DFT results

| crystal | symmetry | theory | result |
|---|---|---|---|
| LaPdSn5 | P4/mmm | r²SCAN | minimum Pd–Sn interatomic distance 2.84 Å; minimum La–Sn interatomic distance 3.38 Å |
| chalcopyrite BeSnP2 | - | r2SCAN shifted to the HSE06 gap | refractive index in the long-wavelength limit 3.08; ε_inf 9.50; index of refraction at 589 nm 3.44; Δn (long-wavelength limit) 0.122; Δn(589 nm) 0.175; lowest photon energy with direct absorption coefficient α_dir ≥ 1 μm⁻¹ 2.58 eV |
| Pd8Sn2Te | I4/mmm | r²SCAN | average Bader volume per Pd atom 16.8 Å^3; average Bader volume per Sn atom 15.8 Å^3; average Bader volume per Te atom 21.1 Å^3 |
| TaV2MoO6 | R3 | r2SCAN+U | Pugh's ductility index (B/G) 2.31; longitudinal speed of sound 6.46 km/s; vt 3.38 km/s; Debye-averaged speed of sound 3.78 km/s; Debye temperature TD 502 K; minimum phonon thermal conductivity 1.5 W/mK |
| Ag12InAl3 | P4/mmm | r²SCAN | Ag 4d PDOS at EF (states/eV/Ag atom) 0.049; In 5s PDOS at EF (states/eV/In atom) 0.087; In 5p PDOS at EF (states/eV/In atom) 0.53; Al 3p PDOS at EF (states/eV/Al atom) 0.56 |
| PtAuZn2 | P4/mmm | r²SCAN | electric field gradient Vzz at Zn -1.20 ×10²¹ V/m²; Zn-site field-gradient asymmetry parameter 0.00; Zn quadrupolar coupling constant CQ (absolute value) 3.55 MHz; highest Zn NQR frequency 1.07 MHz |
| hexagonal Pr(OH)3 | - | r2SCAN shifted to the HSE06 gap | refractive index in the long-wavelength limit 1.74; ε_inf 3.02; index of refraction at 589 nm 1.76; Δn (long-wavelength limit) 0.022; Δn(589 nm) 0.026; Vd 55 |
| La2RhPd3Sn4 | P-4m2 | r²SCAN | electric field gradient Vzz at La 2.59 ×10²¹ V/m²; La-site field-gradient asymmetry parameter 0.61; La quadrupolar coupling constant CQ (absolute value) 12.9 MHz; highest La NQR frequency 2.65 MHz; electric field gradient Vzz at Rh -1.93 ×10²¹ V/m²; Rh-site field-gradient asymmetry parameter 0.00 |